Computed values

compound, space group, case, method, ε(3+/2+) − Ev [eV], Ec − ε(3+/2+) [eV], ε(2+/0) − Ev [eV], Ec − ε(2+/0) [eV], ε(0/−) − Ev [eV], Ec − ε(0/−) [eV]
ordered Hf0.5Ti0.5O2, P-1, Ti_Hf, r2SCAN with HSE06 band edges, 0.59, 4.33, 0.94, 3.98, 4.01, 0.90